DFT results

Crystal  Symmetry  Case  Theory  Remark  Result
Zr4TiN5  C2/m  -  DFT (PBE)  -  unit-cell edge length a 10.64 Å; cell parameter along the b axis 3.204 Å; c-axis lattice parameter 7.856 Å; density 6.874 g/cm^3; average nearest-neighbor distance 2.234 Å; cell angle beta (conventional cell) 119.5 deg
BaHg  Pm-3m  -1% biaxial strain in the (001) plane  DFT (PBE)  without LO-TO splitting  highest Γ-point phonon frequency 69 cm⁻¹
antifluorite potassium sulphide  -  -  DFT (PBE)  -  B0 18 GPa
CuSnO2  P4mm  -3.6% biaxial strain in the (001) plane  rev-vdW-DF2  -  cell volume per atom 15.7 Å³/atom
HfMg2O6Ti  P4/mmm  -  DFT (PBEsol)  -  cell volume per atom 12.1 Å³/atom
AgBiO2  R-3m  -  DFT-LDA  -  formation energy per atom -0.94 eV/atom
AuCoMnNi5  Pmmm  -  DFT (PBEsol)  -  formation energy per atom 0.03 eV/atom
MoSSe  P3m1  -  PET-MAD-S 1.6 (machine-learned potential)  doubtful: it includes the strain energy of another functional's geometry  formation energy per atom -0.85 eV/atom
HfTi2GeO8  Pmmm  -  SevenNet-l3i5 (machine-learned potential)  -  cell volume per atom 11.1 Å³/atom
CoAl (cobalt aluminide)  P2_13  -  DFT (PBE)  -  lowest zone-centre optic mode frequency (negative when imaginary) 138.2 cm⁻¹
MgSr  Pm-3m  -  DFT-LDA  -  cell volume per atom 33.5 Å³/atom
ordered Ge0.5Si0.5C  P3m1  -  DFT (PBE)  -  calculated Eg^dir 3.793 eV